PBE0-D3(BJ)//ωB97X-D3(BJ) gives the product complex of the gas-phase ligand exchange HfCl4 + GeH4 → HfHCl3 + GeH3Cl (singlet) (remark: not checked against measurements) a ΔH_298 with respect to the isolated reactants of 102.4 kJ/mol. PBE0-D3(BJ)//ωB97X-D3(BJ) predicts that the reactant complex of the gas-phase ligand exchange Co(acac)2 + AlH(CH3)2 → CoH(acac) + Al(acac)(CH3)2 (quartet; acac: acetylacetonate) (remark: not checked against measurements) has a ΔH_298 with respect to the isolated reactants of -93.8 kJ/mol. PW6B95-D3(BJ)//ωB97X-D3(BJ) predicts that the initial complex formed between Mo(NH2)Cl3 and NH3 in the gas phase before protolytic cleavage to Mo(NH2)2Cl2 and HCl (triplet) (remark: not checked against measurements) has a ΔH_298 with respect to the isolated reactants of -112.3 kJ/mol. ωB97M-V//ωB97X-D3(BJ) gives a gas-phase intermediate on the protolysis route from PtF6 + CH3OH to Pt(CH3O)F5 + HF (triplet, whose only reacting bonds are the old Pt-F and the new H-F) (remark: not checked against measurements; strong spin-orbit coupling is left out) a ΔH_298 with respect to the isolated reactants of -63.6 kJ/mol. PW6B95-D3(BJ)//ωB97X-D3(BJ) predicts that the reactant complex of the gas-phase protolysis MoH2(EtCp)2 + HCOOH → MoH2(EtCp)(HCOO) + EtCpH (singlet; EtCpH: 1-ethylcyclopentadiene) (remark: not checked against measurements) has a ΔH_298 with respect to the isolated reactants of -39.8 kJ/mol. PW6B95-D3(BJ)//ωB97X-D3(BJ) predicts that the initial complex of ZrH3Cl with BH3 on the gas-phase ligand-exchange pathway to ZrH4 + BH2Cl (singlet) (remark: not checked against measurements) has a ΔH_298 with respect to the isolated reactants of -255.3 kJ/mol. PBE0-D3(BJ)//ωB97X-D3(BJ) gives the pre-reactive complex of the gas-phase protonolysis reaction MoO2F2 + HN(CH3)2 -> MoO2(N(CH3)2)F + HF (singlet) (remark: not checked against measurements) a ΔH_298 with respect to the isolated reactants of -107.5 kJ/mol. PBE0-D3(BJ)//ωB97X-D3(BJ) (ωB97X-V for some structures) gives the product complex of the gas-phase ligand exchange WOF4 + Al(CH3)2Cl → WOClF3 + Al(CH3)2F (singlet) (remark: not checked against measurements) a ΔH_298 with respect to the isolated reactants of -111.9 kJ/mol. PBE0-D3(BJ)//ωB97X-D3(BJ) predicts that the initial complex formed between AlH(CH3)Cl and HCl in the gas phase before protolytic cleavage to AlHCl2 and CH4 (singlet) (remark: not checked against measurements) has a ΔH_298 with respect to the isolated reactants of -29.8 kJ/mol. PW6B95-D3(BJ)//ωB97X-D3(BJ) predicts that an intermediate of the gas-phase silylation Rh(hfac)(CO)2 + SiH2Cl2 → Rh(SiHCl2)(CO)2 + Hhfac (singlet, whose only reacting bonds are the old Rh-O and the new Rh-Si; Hhfac: hexafluoroacetylacetone (enol), hfac: hexafluoroacetylacetonate) (remark: not checked against measurements) has a ΔH_298 with respect to the isolated reactants of 2.3 kJ/mol. ωB97M-V//ωB97X-D3(BJ) gives the initial complex of ScH2Cl with SiH4 on the gas-phase ligand-exchange pathway to ScH3 + SiH3Cl (singlet) (remark: not checked against measurements) a ΔH_298 with respect to the isolated reactants of -30.9 kJ/mol. r2SCAN-D4//ωB97X-D3(BJ) gives the initial complex formed between Hf(CH3O)3F and CH3OH in the gas phase before protolytic cleavage to Hf(CH3O)4 and HF (singlet) (remark: not checked against measurements) a ΔH_298 with respect to the isolated reactants of -59.6 kJ/mol. PW6B95-D3(BJ)//ωB97X-D3(BJ) gives a gas-phase intermediate on the protolysis route from W(NH2)3Cl2 + NH3 to W(NH2)4Cl + HCl (doublet, whose only reacting bonds are the old H-N and the new W-N, off the path) (remark: not checked against measurements; strong spin-orbit coupling is left out) a ΔH_298 with respect to the isolated reactants of 8.6 kJ/mol. ωB97M-V//ωB97X-D3(BJ) gives the pre-reaction complex of the gas-phase insertion Al(CH3)2Cl + GeH2 → Al(GeH2CH3)(CH3)Cl (singlet) (remark: not checked against measurements) a ΔH_298 with respect to the isolated reactants of -104.0 kJ/mol. PW6B95-D3(BJ)//ωB97X-D3(BJ) predicts that an intermediate of the gas-phase silylation Ir(hfac)(CO)2 + Si2H6 → Ir(SiH3)(CO)2 + SiH3OC(CF3)(CHC(CF3)(O)) (singlet, whose only reacting bonds are the old Ir-O and the new Ir-Si; hfac: hexafluoroacetylacetonate) (remark: not checked against measurements) has a ΔH_298 with respect to the isolated reactants of -62.0 kJ/mol. r2SCAN-D4//ωB97X-D3(BJ) predicts that the reactant complex of the gas-phase insertion Ni(tmeda)Cl2 + SiCl2 → Ni(SiCl3)(tmeda)Cl (triplet; tmeda: tetramethylethylenediamine) (remark: not checked against measurements) has a ΔH_298 with respect to the isolated reactants of -116.3 kJ/mol. ωB97M-V//ωB97X-D3(BJ) predicts that the reactant complex of the gas-phase ligand exchange PtH(MeCp)(CH3)2 + BH3 → PtH2(MeCp)(CH3) + BH2CH3 (singlet) (remark: not checked against measurements) has a ΔH_298 with respect to the isolated reactants of -40.6 kJ/mol. PBE0-D3(BJ)//ωB97X-D3(BJ) gives the reactant complex of the gas-phase oxidative addition Ir(Me-amd)(CO) + HI → IrH(Me-amd)I(CO) (singlet; Me-amd: N,N'-dimethylacetamidinate) (remark: not checked against measurements) a ΔH_298 with respect to the isolated reactants of -118.3 kJ/mol. r2SCAN-D4//ωB97X-D3(BJ) gives an intermediate of the gas-phase ligand exchange TiF4 + SnCl4 → TiClF3 + SnCl3F (singlet, with both the old and the new bonds) (remark: not checked against measurements) a ΔH_298 with respect to the isolated reactants of 20.5 kJ/mol. ωB97M-V//ωB97X-D3(BJ) predicts that the initial complex of Sc(CH3)Br2 with Al(CH3)3 on the gas-phase ligand-exchange pathway to Sc(CH3)2Br + Al(CH3)2Br (singlet) (remark: not checked against measurements) has a ΔH_298 with respect to the isolated reactants of -161.9 kJ/mol. PW6B95-D3(BJ)//ωB97X-D3(BJ) gives the initial complex formed between Ti(CH3)Cl3 and CH3OH in the gas phase before protolytic cleavage to Ti(CH3O)Cl3 and CH4 (singlet) (remark: not checked against measurements) a ΔH_298 with respect to the isolated reactants of -42.5 kJ/mol. PBE0-D3(BJ)//ωB97X-D3(BJ) gives the reactant complex of the gas-phase protolysis Rh(EtCp)(cod) + HCl → Rh(cod)Cl + EtCpH (singlet; EtCpH: 1-ethylcyclopentadiene, cod: 1,5-cyclooctadiene) (remark: not checked against measurements) a ΔH_298 with respect to the isolated reactants of -30.3 kJ/mol. PBE0-D3(BJ)//ωB97X-D3(BJ) gives the product complex of the gas-phase protolysis Ir(hfac)(CO)2 + CH3OH → Ir(CH3O)(CO)2 + Hhfac (singlet; Hhfac: hexafluoroacetylacetone (enol), hfac: hexafluoroacetylacetonate) (remark: not checked against measurements) a ΔH_298 with respect to the isolated reactants of 74.0 kJ/mol. PW6B95-D3(BJ)//ωB97X-D3(BJ) predicts that the product complex of the gas-phase protolysis Ir(CH2CHCHCH2)Cp + N2H4 → Ir(CH2CHCHCH2)(NH2NH) + CpH (singlet) (remark: not checked against measurements) has a ΔH_298 with respect to the isolated reactants of 86.9 kJ/mol.